We ran HSE on Ge on Si's site near the interface of pseudomorphic Si0.75Ge0.25 on Si(001) (depth 7.5 Å in Si (interface 1), site coordinated by 4 Si) (remark: one site in one model; shallow levels aren't counted) and found that its stable charge state q for EF anywhere in the Si0.75Ge0.25 band gap is 0.00 e.

We ran HISS on an O vacancy near the interface of SiO2 on Si0.75Ge0.25(001) at the in-plane lattice constant of Si (layer: amorphous SiO2, distance from interface 1: 4.2 Å, bonded atoms: 2 Si) (remark: one site in one model; shallow levels aren't counted) and found that its stable charge state q for EF anywhere in the Si0.75Ge0.25 band gap is 0.00 e.

We ran HSE on an O vacancy with added S near the interface of HfO2/SiO2 on Si0.75Ge0.25(001) strained to Si (0.1 Å into the amorphous SiO2 from interface 1, the upper (001) face of Si0.75Ge0.25 against SiO2) (remark: one site in one model; shallow levels aren't counted) and found that its stable charge state q for EF anywhere in the Si0.75Ge0.25 band gap is 0.00 e.